hexagonal zirconium in P6_3/mmc, zirconium vacancy (v(Zr)) diffusion, host-atom diffusion by optB86b-vdW on r2SCAN geometries (remark: not checked against measurements) -> migration barrier within the (001) plane 0.52 eV, upper bound on the 3D migration barrier 0.62 eV
t-HfO2:Ca (P42/nmc) with 3.12% Ca on the cation sublattice and 1.56% charge-compensating V_O on the O sublattice, on a (111) polar-phase template at +3% epitaxial strain, in its own energetically favored orientation, one Hf31CaO63 quasirandom configuration by r2SCAN meta-GGA (remark: not checked against measurements; the tetragonal cell is distorted, and is tetragonal only on average) -> shortest axis of the pseudocubic unit cell 5.112 angstrom, middle pseudocubic lattice parameter 5.150 angstrom, longest pseudocubic lattice constant 5.208 angstrom
ordinary silicon-silicon bond near the boundary between nitridated SiO2 and the Si(001) surface, 1.2 Å into the Si from interface 1, total charge 0, reaction: Si-Si + NH3 → Si-NH2 + H-Si by r2SCAN meta-GGA (remark: one path at one site in one model; not checked against measurements) -> energy barrier from the initial state to the transition state 2.09 eV, backward barrier 1.41 eV, E_FS − E_IS 0.67 eV
polar orthorhombic (Pca21) Hf0.5Zr0.5O2 with La on 6.25% of the cation sites, Si on 3.12% of the cation sites and compensating vacancies on 1.56% of the O sites, stress-free, one quasi-random Zr15Hf14La2SiO63 cell, uniform polarization reversal with the polar and spacer layers swapping roles by HSE06 on r2SCAN+rVV10 geometries (remark: includes an atom's hop to another site) -> calculated band gap E_g (at the transition state) 5.4 eV
clean (110) face of InP, reaction Te (adatom) + P (top layer) → Te (top layer) + P (adatom) (an adatom's exchange into the top layer), surface supercell of 1.47 nm² by r2SCAN+rVV10 -> zero-point vibrational energy correction to the barrier height -0.02 eV, zero-point correction to ΔE_rxn -0.01 eV
Ir(111), with a quarter layer of O in fcc hollows (2×2), C atom (bonded to 3 H and N; one of 8 alike) of intact adsorbed Zr(NMe2)4, coverage 0.98 per nm² by r2SCAN ΔSCF on r2SCAN+rVV10 geometries (remark: not checked against measurements) -> C 1s photoemission binding-energy shift ΔE_b from the C site bonded to 3 H and N in the gas-phase TDMAZr precursor, corrected by adding the surface's pre-adsorption work function -0.74 eV, initial-state part of the C 1s shift (relative to C bonded to 3 H and N in gaseous Zr(NMe2)4, after adding the adsorbate-free surface's work function) 1.37 eV, final-state (screening) part of the C 1s shift (relative to C bonded to 3 H and N in gaseous Zr(NMe2)4, after adding the adsorbate-free surface's work function) -2.11 eV
Al on N's site in a stack of orthorhombic Hf0.5Zr0.5O2 between TiN(111) electrodes, in the electrode's outer plane at interface 1, at a site bonded to 6 Ti, 6.3×10¹³ per cm² by r2SCAN meta-GGA (remark: one site in one model; the defect moves or rebonds away from this site; includes another atom's leaving its site; includes a wider rearrangement of the stack; the oxide holds a little charge at the Fermi level; only its sign was checked against measurements) -> electron barrier shift (positive for an increase in effective work function) -0.01 eV
sublimation 1/4 Cu4(C3F5O2)4(s) → CuC3F5O2(g) (C3F5O2 has SMILES O=C([O-])C(F)(F)C(F)(F)F), P-1 molecular crystal, primitive cell of 2 formula units, disorder represented by an ordered model by PBE0-D4//rev-vdW-DF2 (remark: the same calculation in rev-vdW-DF2 missed its lab check on differences between like compounds; the crystal's bond lengths may be wrong, to judge by measurements) -> electronic sublimation energy (no vibrational corrections) 245.1 kJ/mol, sublimation enthalpy ΔH_sub at 298 K 237.9 kJ/mol
isolated neutral Na–Sn atom pair, lowest-energy state found, μ > 0 for Sn(δ+) polarity by scalar-relativistic r2SCAN -> dipole moment at R = 2 Å -4.36 D, dipole moment at R = 2.2 Å -5.13 D, dipole moment at R = 2.4 Å -5.78 D
amorphous Ga-Zn oxide (Ga:Zn = 1:2), O atom (bonded to 1 Ga and 2 Zn at 1.82 to 1.90 Å), defect-free, quenched sample 2 by HSE06 on r2SCAN geometries (remark: such values missed their lab check; a learned potential made the glass) -> ¹⁷O quadrupolar coupling constant C_Q 5.26 MHz
the gas-phase dissociative electron attachment e⁻ + OsF → Os + F⁻ by B2GP-PLYP-D3(BJ)//ωB97X-D3(BJ) (remark: not checked against measurements; includes a large, rough spin-orbit shift) -> thermochemical threshold E_th(0 K) 0.97 eV
WCl3Br + Br⁺ + 2e⁻ channel in the electron ionization of gas-phase WCl3Br2 by ωB97M-V//ωB97X-D3(BJ) (remark: not checked against measurements) -> thermochemical threshold E_th(0 K) 13.60 eV
amorphous InGaZnO_x (In/Ga/Zn molar ratio 5/1/6), O atom (bonded to 4 Zn; 3.18 Å from the defect) at an O vacancy (charge 0; the missing O was bonded to 2 In and 2 Zn; nearest metals Zn at 1.7 Å, In at 1.8 Å, In at 2.0 Å, Zn at 2.4 Å and Zn at 3.1 Å) by LAK on r2SCAN geometries (remark: such values missed their lab check; a learned potential made the glass) -> ¹⁷O quadrupolar coupling constant C_Q -1.99 MHz
gas-phase dissociation CoCl2(SMe2) → CoCl(SMe2) + Cl by ωB97M-V//ωB97X-D3(BJ) (remark: not checked against measurements) -> 0 K bond dissociation energy 3.62 eV
O on Se's site in free-standing monolayer PdSe2 (pentagonal) by HSE06 hybrid DFT (remark: a hybrid suits the metal reservoir poorly; not checked against measurements) -> neutral defect formation energy referenced to O2 gas and solid Se 0.43 eV
bis(1-dimethylamino-2-methyl-2-propoxo)germanium adsorbed on bare Cu(111), intact molecule, surface coverage 0.67 nm^-2 by vdW-DF2 -> shortest bond length between an Ge atom of the adsorbate and an Cu atom of the surface 2.62 angstrom